Computed values

We ran PBE+D3(BJ) on InGa3Te4 in P3m1 (in the unit cell of InGa3Se4) (remark: doubtful) and found that its C44 is 25.15 GPa and its VRH Poisson's ratio is 0.321.

When bcc W is calculated with DFT (PBE), the C44 is 144.9 GPa, the VRH Poisson's ratio is 0.290, the polycrystalline P-wave velocity is 5.176 km s⁻¹, the S-wave velocity of the polycrystalline material is 2.815 km s⁻¹ and the θD from elastic constants is 370.2 K. Experiment gives it a C44 of 160.83 GPa (cubic, single crystal, 297 K), a Poisson's ratio of 0.28 (wire), a longitudinal speed of sound of 5174 m/s, a transverse speed of sound of 2890 m/s (298 K, annealed) and a Debye temperature of 315 K (average value).

When Lu2SSe2 in P-6m2 is calculated with MACE-MPA-0 (machine-learned potential), the C44 is 11.36 GPa, the VRH Poisson's ratio is 0.347, the polycrystalline P-wave velocity is 3.738 km s⁻¹, the S-wave velocity of the polycrystalline material is 1.808 km s⁻¹ and the θD from elastic constants is 198.1 K.

When CaMgGe in F-43m is calculated with DFT (PBEsol), the C44 is 25.24 GPa, the VRH Poisson's ratio is 0.220, the polycrystalline P-wave velocity is 5.321 km s⁻¹, the S-wave velocity of the polycrystalline material is 3.188 km s⁻¹ and the θD from elastic constants is 357.7 K.

We ran MACE-MPA-0 (machine-learned potential) on Li2SnN2 in P-3m1 and found that its C44 is 72.99 GPa, its VRH Poisson's ratio is 0.220, its polycrystalline P-wave velocity is 6.098 km s⁻¹, its S-wave velocity of the polycrystalline material is 3.653 km s⁻¹ and its θD from elastic constants is 552.1 K.

When Al2AsSb in P-4m2 is calculated with PET-MAD-S 1.6 (machine-learned potential), the C44 is 27.57 GPa.

We ran PET-OMat-S (machine-learned potential) on Al3AsSb2 in P3m1 and found that its C44 is 25.47 GPa.

We ran DFT (PBE) on ZnPb in Pm-3m and found that its C44 is 3.27 GPa, its VRH Poisson's ratio is 0.459, its polycrystalline P-wave velocity is 2.270 km s⁻¹, its S-wave velocity of the polycrystalline material is 0.624 km s⁻¹ and its θD from elastic constants is 72.90 K.